At the DFT (PBEsol) level, the band of the Mo-Cl stretch of Cl bonded to Mo (one mode per cell) at the reacting site after the step O-H* + MoO2Cl2 → O-MoO2Cl* + HCl on hydroxylated monoclinic HfO2(001), with 7.6 bridging OH per nm² (1.1 nm² cell) (remark: such values missed their lab check in r2SCAN+rVV10; the product may have lower forms; less sure, as it couples to atoms that were held) shows a ν̃_harm of 318 1/cm. At the ωB97M-V/SMD//B3LYP-D4 level, the intermediate in the aqueous cleavage of the In-O bond of In(OH)2(H2O)-OIn(OH)2(H2O) (a cluster model of In2O3) by H2O2 (keeping its O-O bond) (3 further explicit waters, etchant at 1 mol/L, a path on which the metal first binds the new group; at this point: with the bond whole and a new group other than water on the metal) shows a bond order (Wiberg) of the In–O linkage to the departing fragment of 0.35, an IAO charge on the central In atom of 1.55 e and an IAO charge on the leaving O of -0.90 e. According to DFT (r2SCAN), orthorhombic Cu3Sn (Pmmn, orthorhombic) (Strukturbericht D0_a, b < c < a setting, shearing along [010] on (001), other stresses held at zero) has a volume strain ε_V under 1.4% applied shear strain of 0.0 %, a volume strain ε_V under 3.5% applied shear strain of 0.1 %, a volume strain ε_V under 7% applied shear strain of 0.2 %, a volume strain ε_V under 10.5% applied shear strain of 0.6 %, a volume strain ε_V under 12.2% applied shear strain of 0.8 % and a volume strain ε_V under 12.8% applied shear strain of 0.8 %. At the PBEsol ΔSCF on r2SCAN+rVV10 geometries level, a surface P atom (bonded to 3 In, and to Si of the adsorbate; 0.3 Å below the adsorbate-free surface's top heavy atom) beside the adsorbed product of the step Si2Cl6 → SiCl3* + SiCl3* (SiCl3 = trichlorosilyl) on bare InP(110) (coverage 0.68 per nm²) (remark: its lab check passed, but had no case like this; the product may have lower forms) shows a P 2p3/2 binding energy (referenced to the vacuum level of the adsorbate-free surface, calibrated to one measured line) of 134.26 eV and a ΔE_B(P 2p3/2) relative to the substrate line of 0.76 eV. According to ωB97M-V//ωB97X-D3(BJ), the reactant-complex minimum on the gas-phase potential energy surface for the protolysis PtCl2(CO)2 + CH3C(O)OH → Pt(CH3C(O)O)Cl(CO)2 + HCl (multiplicity: singlet) (remark: not checked against measurements) has a H(298 K) − ΣH(free reactants, 298 K) of -39.2 kJ mol⁻¹. At the rev-vdW-DF2//r2SCAN+rVV10 level, the reaction Cl* + H* → HCl (ligand's removal by adsorbed hydrogen; following HCl → Cl* + H*) on unpassivated Pt(111) surface (slab model with a 1.07 nm² lateral cell) (remark: not checked against measurements; its electronic state is in doubt) shows a reaction energy to the separated products of 0.90 eV, a reaction energy with products still adsorbed of 0.65 eV and a desorption energy of the gaseous product of 0.25 eV. According to DD-PBE0 on HSE06 geometries, a complex of a substitutional Sn dopant and the Co interstitial in Si (charge +1, spin 1, about C2v symmetry, nucleus: Si with 4 Si at 2.35 to 2.36 Å, 4.48 Å from the atom with the most spin, mean of 2 alike) has a local spin population from Voronoi analysis of 0.008 electrons. According to hybrid DFT (HSE06), Sr at the Ti position in rhombohedral BaTiO3 (Δμ_i = 0 for all elements, relative to the elemental phases) (remark: a hybrid suits this metal reservoir poorly; not checked against measurements) has a charge-state 0 formation energy (E_F at the VB maximum) of 6.85 eV. According to DFT (r2SCAN), regular As-As bond + O, near the Al2O3/In0.5Ga0.5As(001) interface, As-terminated (1.2 Å deep in In0.5Ga0.5As, interface 1, top As-terminated In0.5Ga0.5As(001)/Al2O3 interface) (remark: one site in one model; shallow levels aren't counted; the passivant doesn't stay bonded at the defect; the defect moves or rebonds away from this site) has an equilibrium defect charge state across the full band gap of In0.5Ga0.5As of -2 e. According to LC-ωPBE-D3(BJ)/SMD//B3LYP-D4, the cleavage of the Si-H bond of Si(CH3)3-H (a cluster model of hydrogen-rich SiC or SiCO) by HF2⁻ in aqueous solution (direct reaction in 1 M etchant without forming an adduct, 3 extra explicit solvent waters) (remark: this method missed its lab check; the change with temperature is unreliable) has a base-10 logarithm of the per-bond Eyring rate in s⁻¹ at 80 °C and an etchant concentration of 1 mol L⁻¹ of -3.8. According to DFT (PBEsol), the band of the torsion of OH bonded to Hf (one mode per cell) at the reacting site before the step Hf-O-H* + ZrCl4 → Hf-O-ZrCl3* + HCl (earlier: HfCl4 binds at O-H and loses Cl as HCl, then H2O replaces the grafted group's Cl with OH, releasing HCl (three times)) on α-cristobalite SiO2(101) with a single-silanol density of 4.9 nm⁻² (computational cell 1.6 nm² in area) (remark: not checked against measurements; less sure, as it couples to atoms that were held; rough, from few k-points) has an IR intensity per cell summed over both in-plane directions of 10 km/mol. At the DFT (r2SCAN) level, an O atom (neighbours Ga at 1.86 Å (which has 5 O), Zn at 2.03 Å (5 O), In at 2.10 Å (6 O); 2.85 Å from the defect) at interstitial H (charge -1; as H on metal; nearest metals Zn at 1.7 Å, Zn at 2.0 Å, In at 2.4 Å, In at 2.8 Å and Ga at 3.6 Å) in amorphous In-Ga-Zn oxide (In:Ga:Zn = 2:3:1) (remark: not checked against measurements; a learned potential made the glass; usually not the lowest form at this charge; includes a lasting rearrangement of the glass; without the cell's charged background, about 0.2 eV higher per unit of positive charge; with the core hole its sign may differ) shows an O 1s binding energy shift in the initial-state approximation, relative to the O mean in the pristine film of -1.00 eV and a defect-induced initial-state shift in the O 1s binding energy of the same atom of -0.49 eV. At the B3LYP-D4/C-PCM level, the second transition state in the aqueous cleavage of the Si-O bond of Si(OH)3-OPO(OH)2 (a cluster model of phosphosilicate glass) by F⁻ with NH4⁺ (3 further explicit waters, etchant at 1 mol/L, its parts already together, associative path; at this point: Si-O breaks) shows a d(Si–O) for the bond to the leaving group of 2.255 Å and a modulus of the imaginary frequency ω_i of 149 1/cm. According to HSE06 ΔSCF on r2SCAN geometries, an O atom (of a hydroxyl; neighbours Ga at 1.87 Å (which has 4 O), In at 2.18 Å (5 O); H at 0.990 Å; 0.99 Å from the defect) at interstitial H (charge +1; as a hydroxyl; nearest metals In at 2.5 Å, Ga at 2.5 Å, Zn at 2.9 Å, In at 2.9 Å and In at 3.1 Å) in a-In–Ga–Zn–O with cation ratio In:Ga:Zn = 5:1:3 (remark: a learned potential made the glass; includes a lasting rearrangement of the glass; without the cell's charged background, about 0.2 eV higher per unit of positive charge) has a XPS chemical shift ΔE_b of the O 1s level relative to its mean in the defect-free film of 1.76 eV. At the r2SCAN+rVV10 level, the reaction Ag* + Cl* + THF(g) → Ag vacancy + AgCl(THF)(g) at a top Ag atom (originally bonded to 4 Cl) on AgCl(100) (1.81 nm² cell) (remark: not checked against measurements; the whole slab distorted, so it may not be the real surface) shows an overall reaction energy, normalised to the number of atoms removed of 1.96 eV. At the RPBE on rescaled r2SCAN geometries level, an isolated 1.76 nm thick (0001) slab of hexagonal NbSi2 (P6222, hexagonal) (8 atomic layers thick, [10-10] transport direction, T = 300 K) (remark: not checked against measurements) shows a G_ball/W (ΔE_F = -0.2 eV) of 8.85 G₀/nm, a G_ball/W (ΔE_F = -0.1 eV) of 8.81 G₀/nm, a G_ball/W (ΔE_F = +0.1 eV) of 9.36 G₀/nm and a G_ball/W (ΔE_F = +0.2 eV) of 9.27 G₀/nm. At the PW6B95-D3(BJ) on a saddle from the learned potential OrbMol-v2 level, the gas-phase ligand exchange Mo(N(CH3)2)4 + SiH2I2 → Mo(N(CH3)2)3I + SiH2IN(CH3)2 (remark: not checked against measurements; DFT didn't confirm this saddle) shows a TS electronic energy relative to the isolated reactants (singlet surface, step 1 of 2) of -16.0 kJ mol⁻¹. At the G0W0@ωB97X-D3(BJ)//ωB97X-D3(BJ) level, gaseous Ti(OMe)4(OMe2) (name: (dimethyl ether)tetramethoxotitanium) (remark: not checked against measurements) shows an E_B of occupied level 19 (numbered from the HOMO, degenerate levels grouped) of 23.7 eV, an E_B of occupied level 20 (numbered from the HOMO, degenerate levels grouped) of 29.5 eV and an E_B of occupied level 21 (numbered from the HOMO, degenerate levels grouped) of 32.3 eV. According to rev-vdW-DF2//r2SCAN+rVV10, the ligand transfer F* + SiHCl(CH3)2 → Cl* + SiHF(CH3)2, which hands Cl to the added Hf atom (originally bonded to 6 F) on HfF4(100) with a single HfF4 unit added (periodic surface cell, 1.52 nm² in area) (remark: r2SCAN+rVV10 missed its lab check on barriers; a more strongly bound state lies off this path) has an E_a,overall (largest rise from any state to a later one, incl. desorption) of 0.73 eV. At the LAK on r2SCAN geometries level, an O atom (bonded to 2 Ga and 1 Zn; to 3 Ga and 1 Zn without the defect; 2.26 Å from the defect) at an O vacancy (charge +2; the missing O was bonded to 1 In, 2 Ga and 1 Zn; nearest metals In at 2.2 Å, Ga at 2.3 Å, Ga at 2.3 Å, Zn at 2.4 Å and Ga at 3.2 Å) in a-In–Ga–Zn–O with cation ratio In:Ga:Zn = 1:2:1 (remark: such values missed their lab check; a learned potential made the glass; includes a lasting rearrangement of the glass) shows a C_Q (e²qQ/h) of ¹⁷O of 5.00 MHz. According to ωB97X-D3(BJ), the gas-phase abstraction Sc(Me-amd)3 + CH3 → Sc(CH3NC(CH3)NCH2)(Me-amd)2 + CH4 (Me-amd: N,N'-dimethylacetamidinate) has an activation entropy ΔS‡ at 298 K and 1 bar for the doublet pathway from isolated reactants of -143.1 J/(mol K) and a ZPVE term in the enthalpy barrier for the doublet channel with respect to infinitely separated reactants of -1.6 kJ mol⁻¹. According to PBEsol on HSE06 geometries, a complex of Al at the Zr position and the F interstitial in monoclinic ZrO2 (P21/c, monoclinic) (spin-1/2 center with charge -1 and roughly C1 symmetry) (remark: this charge is never the stable one) has a combined contribution of all aluminum atoms to the net spin magnetisation of 0.00 electrons, a combined contribution of all fluorine atoms to the net spin magnetisation of 0.00 electrons, a combined contribution of all oxygen atoms to the net spin magnetisation of 1.02 electrons and a combined contribution of all zirconium atoms to the net spin magnetisation of -0.02 electrons. At the transition-state theory on r2SCAN+rVV10 level, the reaction Si-CH3 + H2S → Si-SH + CH4 of one molecule with one Si-CH3 bond in organosilica glass (SiCOH) with Si:CH3 = 3:1 (model composition Si30C10O55H30) (a single typical 1.83 Å bond between the attacked Si (bound to 3 O, 1 C) and the leaving C (bound to 3 H, 1 Si, angles to the bond 110°, 111°, 112°)) (remark: not checked against measurements; the glass is a bond-switching model; no tunnelling or back reaction) shows a base-10 logarithm of the ZPE-inclusive rate prefactor in s⁻¹ at 900 °C of 11.0. At the DFT (PBEsol) level, the solute element Bi at the (111)-oriented free surface of cubic Cu (Fm-3m, cubic) (surface: vicinal (332) (unreconstructed), step: B (close-packed, triangular microfacet), terrace width: 11.7 Å, line density: 1 Bi/7.6 Å of step, site: substitutional Bi_Cu (top layer, mid-terrace)) (remark: converged only to about 0.04 eV) shows a work-function shift Δφ with respect to the clean surface of -0.16 eV.